Simulation summary

compound & symmetry & case & theory & remark & ¹⁷⁷Hf A-tensor eigenvalue of smallest magnitude [MHz] & ¹⁷⁷Hf A-tensor eigenvalue of intermediate magnitude [MHz] & principal component of A(¹⁷⁷Hf) with the largest absolute value [MHz] \\
\hline
HfSiO4 & I41/amd & Al on Si's site next to B on Si's site, charge -1, spin 1/2, about Cs symmetry, nucleus: Hf with 8 O at 2.08 to 2.36 Å, 2.36 Å from the atom with the most spin & HSE06 hybrid DFT & the isotropic part lacks core polarization & -9.94 & -10.2 & -11.6 \\
m-hafnium oxide & - & indium–niobium complex (In_{Hf}–Nb_{Hf}), charge -1, spin 1/2, about C1 symmetry, nucleus: Hf with 7 O at 2.03 to 2.25 Å, 3.42 Å from the atom with the most spin & HSE06 hybrid DFT & hardly checked against measurements for such a metal; the isotropic part lacks core polarization & 22.4 & 23.3 & 24.9 \\